crystal  symmetry  theory  remark  energy relative to the I4/mmm structure [meV/atom]
cubic PuGa  Pm-3m  LDA  doubtful  135.1
rocksalt tin monotelluride  Fm-3m  HSE06  doubtful: it includes the strain energy of another functional's geometry  -57.18